Calculated properties

According to r2SCAN+D4, cadmium dichloride in C2/m, no. 12 has a smallest energy separation to the next band among states near the valence band maximum of 0.00 eV, a mh* along the lightest direction of 2.72 m₀, a maximum eigenvalue of the hole effective-mass tensor of 4.77 m₀ and a splitting between the top two valence bands at the VBM of 0.22 eV.